Calculated properties

r2SCAN predicts that Ba2Pd2Ga (space group C2/c) has a quadrupole coupling size (Pd) of 193 MHz, a highest NQR line (Pd) of 56.3 MHz, a field gradient Vzz (Ga) of -2.66 ×10²¹ V/m², a field gradient's asymmetry (Ga) of 0.30, a quadrupole coupling size (Ga) of 11.0 MHz and a highest NQR line (Ga) of 5.59 MHz.